Simulation summary

At the transition-state theory on ωB97M-V//r2SCAN+rVV10 level, the reaction O-H* + Ru(tmm)(CO)3 → O-Ru(CO)3(tmm·H)* (Ru(tmm)(CO)3 = tricarbonyl(trimethylenemethane)ruthenium) at a full inhibitor layer of (dimethylamino)trimethylsilane (bound by SiMe3(NMe2) + H* → SiC3H9* + C2H7N; 2.8 per nm²), less one molecule per cell, on OH-terminated amorphous SiO2 (4.1 OH nm⁻²) (1.45 nm² surface unit cell, gas-phase pressure of 10 Pa) (remark: not checked against measurements; one patch of a glass that a learned potential made; the slab has a lower form; with estimated vibrations) shows an Arrhenius Ea of the reaction from the adsorbed state at 250 °C of 1.60 eV, a lg(k/s⁻¹) for the reaction starting from the adsorbed state, 250 °C of -3.5, a log kb (base 10, backward reaction, s⁻¹) at 250 °C of 0.9 and a log10 of the gross forward rate per site in s⁻¹ at 250 °C, not corrected for the reverse reaction of -11.0.